DFT results

We ran PBEsol on Al substituting for Si in BaSi2 in P4332 (1 in 32) and found that its substitution energy E_sub is 0.47 eV.
When a magnesium substitutional on bismuth (Mg_Bi) (4-fold site) in monoclinic LaPdBi2 in C2/m (1 of 16 replaced) is calculated with PBEsol, the substitution energy E_sub is 0.17 eV.